TaVN2 [P4/mmm, No. 123] by DFT (PBE) -> ⟨vF⟩ 4.744 10⁵ m/s